Calculated properties

r2SCAN with spin–orbit coupling run on Cu3TaSe2S2 in Cmm2, holes finished: Seebeck coefficient at 300 K (doping 1e+18 per cm³) = 546 μV/K, Seebeck coefficient at 300 K (doping 1e+19 per cm³) = 354 μV/K, Seebeck coefficient at 300 K (doping 1e+20 per cm³) = 189 μV/K, Seebeck coefficient at 300 K (doping 1e+21 per cm³) = 72 μV/K
HSE06 with spin–orbit coupling run on monoclinic GeP, holes finished: Seebeck coefficient at 600 K (doping 1e+18 per cm³) = 555 μV/K, Seebeck coefficient at 600 K (doping 1e+19 per cm³) = 358 μV/K, Seebeck coefficient at 600 K (doping 1e+20 per cm³) = 172 μV/K, Seebeck coefficient at 600 K (doping 1e+21 per cm³) = 35 μV/K